Calculated properties

monoclinic HfO2 (P21/c), Si on Hf's site, in its lowest form at each charge
functional: HSE06 hybrid DFT
remark: the supercell may bias an open shell's anisotropy; not checked against measurements
ε(+1/0) − E_VBM at ΔV/V = -1.5% (hydrostatic): 0.773 eV
ε(+1/0) − E_VBM at ΔV/V = +1.5% (hydrostatic): 0.642 eV
thermodynamic transition level ε(+1/0) relative to the valence band maximum under +2% biaxial strain in the (001) plane: 0.523 eV
(+1/0) charge transition level above the VBM at -1% strain under uniaxial stress along [100]: 0.807 eV
(+1/0) charge transition level above the VBM at +1% strain under uniaxial stress along [100]: 0.577 eV

α-aluminium oxide (R-3c), complex formed by silicon incorporated on the aluminum sublattice and a hydrogen interstitial defect (Si_Al–Hᵢ), lowest formation energy configuration for each q
functional: HSE06 hybrid DFT
remark: the pair may not be bound; not checked against measurements
ε(+2/0) − E_VBM at ΔV/V = -1.5% (hydrostatic): 5.108 eV
ε(+2/0) − E_VBM at ΔV/V = +1.5% (hydrostatic): 4.988 eV
thermodynamic transition level ε(+2/0) relative to the valence band maximum under -2% biaxial strain in the (001) plane: 5.283 eV
thermodynamic transition level ε(+2/0) relative to the valence band maximum under +2% biaxial strain in the (001) plane: 4.625 eV
Fermi level above E_V at which the stable charge state changes between +2 and 0, for the lowest-energy defect orientation at -1% strain under uniaxial stress along [100]: 5.065 eV
Fermi level above E_V at which the stable charge state changes between +2 and 0, for the lowest-energy defect orientation at +1% strain under uniaxial stress along [100]: 4.934 eV

3C-silicon carbide, cobalt incorporated on the silicon sublattice (Co_Si), lowest formation energy configuration for each q
functional: HSE06 hybrid DFT
remark: not checked against measurements
ε(+1/0) − E_VBM at ΔV/V = -1.5% (hydrostatic): 1.023 eV
ε(+1/0) − E_VBM at ΔV/V = +1.5% (hydrostatic): 0.940 eV
ε(+1/0) − E_VBM at -2% (001) biaxial strain, lowest-energy orientation: 0.775 eV
ε(+1/0) − E_VBM at +2% (001) biaxial strain, lowest-energy orientation: 0.666 eV
Fermi level above E_V at which the stable charge state changes between +1 and 0, for the lowest-energy defect orientation at -1% strain under uniaxial stress along [110]: 0.883 eV

diamond cubic Si (Fd-3m), interstitial As, in its lowest form at each charge
functional: HSE06 hybrid DFT
ε(+1/0) − E_VBM at ΔV/V = -1.5% (hydrostatic): 0.348 eV
ε(+1/0) − E_VBM at ΔV/V = +1.5% (hydrostatic): 0.414 eV
ε(+1/0) − E_VBM at +2% (001) biaxial strain, lowest-energy orientation: 0.405 eV
Fermi level above E_V at which the stable charge state changes between +1 and 0, for the lowest-energy defect orientation at -1% strain under uniaxial stress along [110]: 0.271 eV
Fermi level above E_V at which the stable charge state changes between +1 and 0, for the lowest-energy defect orientation at +1% strain under uniaxial stress along [110]: 0.326 eV

carbon (Fd-3m), substitutional magnesium atom (Mg_C), lowest formation energy configuration for each q
functional: HSE06 hybrid DFT
ε(-1/-2) − E_VBM at ΔV/V = -1.5% (hydrostatic): 2.972 eV
ε(-1/-2) − E_VBM at ΔV/V = +1.5% (hydrostatic): 2.941 eV
ε(-1/-2) − E_VBM at -2% (001) biaxial strain, lowest-energy orientation: 2.893 eV
ε(-1/-2) − E_VBM at +2% (001) biaxial strain, lowest-energy orientation: 2.703 eV
Fermi level above E_V at which the stable charge state changes between -1 and -2, for the lowest-energy defect orientation at -1% strain under uniaxial stress along [110]: 2.955 eV
Fermi level above E_V at which the stable charge state changes between -1 and -2, for the lowest-energy defect orientation at +1% strain under uniaxial stress along [110]: 2.913 eV

wurtzite aluminum nitride, complex formed by germanium incorporated on the aluminum sublattice and silicon incorporated on the aluminum sublattice (Ge_Al–Si_Al), lowest formation energy configuration for each q
functional: HSE06 hybrid DFT
remark: its two charges lie on unlike sites or axes; not checked against measurements
ε(0/-2) − E_VBM at ΔV/V = -1.5% (hydrostatic): 5.414 eV
ε(0/-2) − E_VBM at ΔV/V = +1.5% (hydrostatic): 5.284 eV
thermodynamic transition level ε(0/-2) relative to the valence band maximum under -2% biaxial strain in the (001) plane: 5.626 eV
thermodynamic transition level ε(0/-2) relative to the valence band maximum under +2% biaxial strain in the (001) plane: 5.010 eV
Fermi level above E_V at which the stable charge state changes between 0 and -2, for the lowest-energy defect orientation at -1% strain under uniaxial stress along [100]: 5.401 eV
Fermi level above E_V at which the stable charge state changes between 0 and -2, for the lowest-energy defect orientation at +1% strain under uniaxial stress along [100]: 5.286 eV

α-gallium(III) nitride, nitrogen vacancy (V_N), lowest formation energy configuration for each q
functional: HSE06 hybrid DFT
remark: not checked against measurements
ε(+1/0) − E_VBM at ΔV/V = -1.5% (hydrostatic): 3.131 eV
thermodynamic transition level ε(+1/0) relative to the valence band maximum under -2% biaxial strain in the (001) plane: 2.968 eV
Fermi level above E_V at which the stable charge state changes between +1 and 0, for the lowest-energy defect orientation at -1% strain under uniaxial stress along [100]: 3.038 eV
Fermi level above E_V at which the stable charge state changes between +1 and 0, for the lowest-energy defect orientation at +1% strain under uniaxial stress along [100]: 3.100 eV

InGaZnO4 (P2/m), W on In's site next to a vacancy of Zn, with its cations ordered, in its lowest form at each charge
functional: HSE06 hybrid DFT
remark: the supercell may bias an open shell's anisotropy; not checked against measurements
ε(+1/0) − E_VBM at ΔV/V = -1.5% (hydrostatic): 2.769 eV
ε(+1/0) − E_VBM at ΔV/V = +1.5% (hydrostatic): 2.793 eV
thermodynamic transition level ε(+1/0) relative to the valence band maximum under -2% biaxial strain in the (001) plane: 2.995 eV
thermodynamic transition level ε(+1/0) relative to the valence band maximum under +2% biaxial strain in the (001) plane: 2.585 eV
(+1/0) charge transition level above the VBM at -1% strain under uniaxial stress along [100]: 2.815 eV
(+1/0) charge transition level above the VBM at +1% strain under uniaxial stress along [100]: 2.746 eV

rock-salt magnesia, silver incorporated on the magnesium sublattice (Ag_Mg), lowest formation energy configuration for each q
functional: HSE06 hybrid DFT
remark: the supercell may bias an open shell's anisotropy; not checked against measurements
ε(+1/0) − E_VBM at ΔV/V = -1.5% (hydrostatic): 1.676 eV
ε(+1/0) − E_VBM at ΔV/V = +1.5% (hydrostatic): 1.615 eV
ε(+1/0) − E_VBM at -2% (001) biaxial strain, lowest-energy orientation: 1.487 eV
ε(+1/0) − E_VBM at +2% (001) biaxial strain, lowest-energy orientation: 1.453 eV
Fermi level above E_V at which the stable charge state changes between +1 and 0, for the lowest-energy defect orientation at -1% strain under uniaxial stress along [110]: 1.588 eV
Fermi level above E_V at which the stable charge state changes between +1 and 0, for the lowest-energy defect orientation at +1% strain under uniaxial stress along [110]: 1.564 eV

β-silicon nitride (P6₃/m), rhodium incorporated on the silicon sublattice (Rh_Si), lowest formation energy configuration for each q
functional: HSE06 hybrid DFT
remark: the supercell may bias an open shell's anisotropy; a doubtful electronic state; not checked against measurements
ε(+1/0) − E_VBM at ΔV/V = -1.5% (hydrostatic): 1.117 eV
ε(+1/0) − E_VBM at ΔV/V = +1.5% (hydrostatic): 1.097 eV
thermodynamic transition level ε(+1/0) relative to the valence band maximum under +2% biaxial strain in the (001) plane: 1.031 eV
Fermi level above E_V at which the stable charge state changes between +1 and 0, for the lowest-energy defect orientation at -1% strain under uniaxial stress along [100]: 1.092 eV
Fermi level above E_V at which the stable charge state changes between +1 and 0, for the lowest-energy defect orientation at +1% strain under uniaxial stress along [100]: 1.026 eV

HfZrO4 (Pc), Al on Zr's site next to C on O's site, an ordered alloy, in its lowest form at each charge
functional: HSE06 hybrid DFT
remark: the supercell may bias an open shell's anisotropy; not checked against measurements
ε(+3/0) − E_VBM at ΔV/V = -1.5% (hydrostatic): 3.397 eV
ε(+3/0) − E_VBM at ΔV/V = +1.5% (hydrostatic): 3.397 eV
thermodynamic transition level ε(+3/0) relative to the valence band maximum under -2% biaxial strain in the (001) plane: 3.318 eV
thermodynamic transition level ε(+3/0) relative to the valence band maximum under +2% biaxial strain in the (001) plane: 3.496 eV
(+3/0) charge transition level above the VBM at -1% strain under uniaxial stress along [100]: 3.359 eV
(+3/0) charge transition level above the VBM at +1% strain under uniaxial stress along [100]: 3.427 eV